Compound	Space group	System	Functional	Surface energy [J/m^2]
Nb4V2C3 (10-10) surface	#157	13.7-Å-thick slab	GGA-PBEsol	3.3
Mg3Y3Pt2Al (10-10) surface	#189	6.4-Å-thick slab	r²SCAN	1.3
Sc5Pd4Al (1 1 0) surface	#123	4.6-Å-thick slab	MACE-MPA-0 (machine-learned potential)	1.1
Y2ScN3 (11-20) surface	#164	5.0-Å-thick slab	GGA-PBEsol	2.7